At the rev-vdW-DF2 level, a Ga atom occupying a Si lattice site (next to 2 Hf, 2 Mo and 2 Pt) in HfMoPt4Si6 (Pm) (1 in 12) shows a density of states within about 0.4 eV of the Fermi level of 0.320 states/eV per atom. At the GGA-PBEsol level, a N atom occupying an O lattice site (next to 1 Ga and 3 Sn) in CuSn2GaO4 (C2/m) (1 in 16) shows a substitution energy of 3.3 eV. According to r²SCAN, the (110) surface of TaPdZn2 (P4/mmm) (4.1 Å film) has a surface energy of 1.7 J/m². At the HSE level, a neutral native Ir interstitial in LaZr2Ir2 (I4/mmm) (25-atom cell, from the pure elements) (remark: doubtful: it includes the strain energy of another functional's geometry) shows a formation energy of -0.5 eV.